tetragonal STO, Al dopant on a Ti site (Al_Ti), charge 0, spin 1/2, about C1 symmetry, nucleus: Sr with 12 O at 2.65 to 2.86 Å, 2.79 Å from the atom with the most spin, mean of 2 alike by PBEsol on HSE06 geometries (remark: this charge is never the stable one; some of the distortion may be the host's own) → CQ(⁸⁷Sr) 3.91 MHz, atomic spin population (Voronoi partitioning) -0.001 electrons